| compound | symmetry | system | theory | remark | lowest optical-branch frequency at the BZ center (negative for an imaginary mode) [cm⁻¹] |
|---|---|---|---|---|---|
| Ge3Si | P-4m2 | +1% uniaxial strain along [001] | Tersoff (force field) | - | 170.3 |
| ordered Cd0.5Zn0.5O | P3m1, no. 156 | - | PBEsol | - | 62.34 |
| Cu2GaInO4 | C2/m, no. 12 | pressure: 7.5 GPa | PBEsol | - | 97.12 |
| magnesium metagermanate | I4/mcm, no. 140 | - | MACE-MPA-0 (machine-learned potential) | - | -288.3 |
| O8PbSiZr2 | I-4, no. 82 | - | MACE-MPA-0+D3(BJ) (machine-learned potential) | - | 51.66 |
| SnPbSi6 | R3m | - | GFN1-xTB (tight binding) | - | 26.17 |
| Br2IPbRb | P4/mmm, no. 123 | - | PET-OMAD-S (machine-learned potential) | - | -42.15 |
| CdI2-type tin(IV) selenide | - | +2% biaxial strain in (0001), no Poisson relaxation | PET-OMat-S+D3(BJ) (machine-learned potential) | - | 114.8 |
| Cl3HgTl | Pm-3m, no. 221 | - | PBE | - | -44.04 |
| N3Ru2Ta4 | C2/m, no. 12 | - | MACE-MPA-0 (machine-learned potential) | - | 67.19 |
| ScHfCu2 | P4/mmm | +1% uniaxial strain along [100] | MACE-MPA-0 (machine-learned potential) | - | 94.58 |
| CGe5 | P-62m, no. 189 | - | LDA | - | 63.22 |
| Cd2ClP | P3m1, no. 156 | - | PET-OMat-S (machine-learned potential) | - | 38.02 |
| AlNb2TaW4 | P4/mmm, no. 123 | - | PBE | - | 98.10 |
| HgO6Zn5 | P3m1, no. 156 | - | SevenNet-0 (machine-learned potential) | - | 20.65 |
| Al2Mg | Fd-3m, no. 227 | +1.5% (001) biaxial strain | PBE | - | 107.7 |
| WC-type niobium mononitride | - | +1.5% (0001) biaxial strain | SevenNet-0 (machine-learned potential) | - | 475.3 |
| BiScSe2Te | R3m, no. 160 | - | LDA | - | 46.66 |
| ordered Mn3Ge0.5Si0.5 | P4/mmm, no. 123 | - | PET-OMat-S (machine-learned potential) | not the ground state | 161.4 |
| copper(II) oxide | P42/mmc, no. 131 | -1.2% [001] uniaxial strain | PBE | - | 175.4 |
| L10 NiCu | P4/mmm | - | r2SCAN | - | 198.1 |
| CoFe2Pt | R3m, no. 160 | - | EAM (force field) | - | 61.32 |
| Li2FeCoP2 | P-4m2 | - | PET-OMat-S (machine-learned potential) | - | 232.7 |
| kieserite-type H2MgO5Se | - | - | PBEsol | - | 63.62 |